First-principles data

r²SCAN run on Pt3Y on a-HfSiO4 (remark: a learned potential made the glass; this method failed a lab check: effective work function on HfO₂) finished: effective work function = 4.49 eV
r²SCAN run on Sr3Pt on a-HfO2 (remark: a learned potential made the glass; this method failed a lab check: effective work function on HfO₂) finished: effective work function = 3.21 eV
r²SCAN run on AuBa on a-HfSiO4 (remark: a learned potential made the glass; this method failed a lab check: effective work function on HfO₂) finished: effective work function = 3.55 eV
r²SCAN run on Al3Ba on amorphous HfSiO4 (remark: a learned potential made the glass; this method failed a lab check: effective work function on HfO₂) finished: effective work function = 3.63 eV
r²SCAN run on LaSn on a-Al2O3 (remark: a learned potential made the glass; this method failed a lab check: effective work function on HfO₂) finished: effective work function = 3.46 eV
r²SCAN run on CaPt on amorphous Al2O3 (remark: a learned potential made the glass; this method failed a lab check: effective work function on HfO₂) finished: effective work function = 3.41 eV
r²SCAN run on Mg3Sr on a-HfO2 (remark: a learned potential made the glass; this method failed a lab check: effective work function on HfO₂) finished: effective work function = 3.29 eV
r²SCAN run on Mg3Al on a-HfO2 (remark: a learned potential made the glass; this method failed a lab check: effective work function on HfO₂) finished: effective work function = 3.31 eV
r²SCAN run on BaMg on a-SiO2 (remark: a learned potential made the glass) finished: effective work function = 2.75 eV, work function of the parted electrode = 2.29 eV
r²SCAN run on Pt3Os on a-HfSiO4 (remark: a learned potential made the glass; this method failed a lab check: effective work function on HfO₂) finished: effective work function = 5.16 eV
r²SCAN run on Pd3Ta on a-HfO2 (remark: a learned potential made the glass; this method failed a lab check: effective work function on HfO₂) finished: effective work function = 4.43 eV
r²SCAN run on TiN on a-HfSiO4 (remark: a learned potential made the glass; this method failed a lab check: effective work function on HfO₂) finished: effective work function = 3.86 eV
r²SCAN run on Al3Pt on a-HfSiO4 (remark: a learned potential made the glass; this method failed a lab check: effective work function on HfO₂) finished: effective work function = 4.00 eV
r²SCAN run on BaPt on a-SiO2 (remark: a learned potential made the glass) finished: effective work function = 2.86 eV, work function of the parted electrode = 2.25 eV, unrelaxed work of separation = 1.44 J/m²
r²SCAN run on Pt3Be on a-Al2O3 (remark: a learned potential made the glass; this method failed a lab check: effective work function on HfO₂) finished: effective work function = 5.21 eV
r²SCAN run on BaIr on a-Al2O3 (remark: a learned potential made the glass; this method failed a lab check: effective work function on HfO₂) finished: effective work function = 3.45 eV
r²SCAN run on Ba on a-HfSiO4 (remark: a learned potential made the glass; this method failed a lab check: effective work function on HfO₂) finished: effective work function = 3.65 eV
r²SCAN run on Al3Ca on a-Al2O3 (remark: a learned potential made the glass; this method failed a lab check: effective work function on HfO₂) finished: effective work function = 3.40 eV
r²SCAN run on Ga3Ba on a-SiO2 (remark: a learned potential made the glass) finished: effective work function = 2.80 eV, work function of the parted electrode = 2.28 eV, unrelaxed work of separation = 1.29 J/m²
r²SCAN run on Ir3W on amorphous ZrO2 (remark: a learned potential made the glass; this method failed a lab check: effective work function on HfO₂) finished: effective work function = 4.62 eV
r²SCAN run on Pt3Ir on a-Al2O3 (remark: a learned potential made the glass; this method failed a lab check: effective work function on HfO₂) finished: effective work function = 5.33 eV
r²SCAN run on W on amorphous ZrO2 (remark: a learned potential made the glass; this method failed a lab check: effective work function on HfO₂) finished: effective work function = 4.05 eV
r²SCAN run on MoTa on a-Al2O3 (remark: a learned potential made the glass; this method failed a lab check: effective work function on HfO₂) finished: effective work function = 3.90 eV
r²SCAN run on AuPd on a-Al2O3 (remark: a learned potential made the glass; this method failed a lab check: effective work function on HfO₂) finished: effective work function = 5.11 eV
r²SCAN run on IrNi on a-Al2O3 (remark: a learned potential made the glass; this method failed a lab check: effective work function on HfO₂) finished: effective work function = 4.56 eV
r²SCAN run on Y on amorphous Al2O3 (remark: a learned potential made the glass; this method failed a lab check: effective work function on HfO₂) finished: effective work function = 3.47 eV
r²SCAN run on AlTi on a-HfO2 (remark: a learned potential made the glass; this method failed a lab check: effective work function on HfO₂) finished: effective work function = 3.60 eV
r²SCAN run on Ti3Zr on a-Al2O3 (remark: a learned potential made the glass; this method failed a lab check: effective work function on HfO₂) finished: effective work function = 3.60 eV
r²SCAN run on BaPt on a-ZrO2 (remark: a learned potential made the glass; this method failed a lab check: effective work function on HfO₂) finished: effective work function = 3.58 eV
r²SCAN run on Pt3Ta on a-Al2O3 (remark: a learned potential made the glass; this method failed a lab check: effective work function on HfO₂) finished: effective work function = 4.64 eV
r²SCAN run on AlHf on amorphous SiO2 (remark: a learned potential made the glass) finished: effective work function = 3.93 eV, work function of the parted electrode = 3.86 eV, unrelaxed work of separation = 1.69 J/m²
r²SCAN run on Zr on a-HfSiO4 (remark: a learned potential made the glass; this method failed a lab check: effective work function on HfO₂) finished: effective work function = 4.00 eV